Calculated properties

- ScAu2Ga (Cmcm), (130) surface, slab: large: the study of adsorption in BEEF-vdW (on RPBE's structures) spread of the adsorption energy of H over BEEF-vdW's ensemble 0.05 eV, spread of the adsorption energy of S over BEEF-vdW's ensemble 0.14 eV, spread of the adsorption energy of H less that of S over BEEF-vdW's ensemble 0.14 eV
- Ti7TaN8 (100) surface (Fm-3m, No. 225), slab: large: the study of adsorption in BEEF-vdW (on RPBE's structures) spread of the adsorption energy of H over BEEF-vdW's ensemble 0.23 eV